Computed values

At the r2SCAN on HSE06 geometries level, Al on Si's site next to interstitial Cr in diamond cubic Si (Fd-3m) (charge +1, spin 2, about Cs symmetry, nucleus: Si with 4 Si at 2.33 to 2.36 Å, 4.88 Å from the atom with the most spin) (remark: the isotropic part lacks core polarization) shows an isotropic hyperfine interaction with the ²⁹Si nucleus of -7.07 MHz and a ²⁹Si anisotropic hyperfine parameter b (with A∥ = a + 2b) of -0.68 MHz.